Computed values

trigonal Ni2Al3 in P-3m1, N at a vacancy trap on the Al sublattice, most stable inequivalent Al site, 4 Al neighbours around N, a single Ni moved off its own site onto an Al site, including the vacancy formation energy, gaseous N2 as N source, Al removed to elemental Al
functional: r²SCAN
remark: not checked against measurements
solution energy E_sol excluding zero-point energy: 2.98 eV
ZPE-corrected solution energy: 3.00 eV

second reaction intermediate of Si–N bond cleavage by H2O, assisted by NH3, in the Si(NH2)(OH)2-NHSiH3 cluster model of silicon nitride in water, 3 further explicit waters, etchant at 1 mol/L, associative path; at this point: adduct
functional: B3LYP-D4/C-PCM
Si-N bond distance (bond to the leaving group): 1.736 angstrom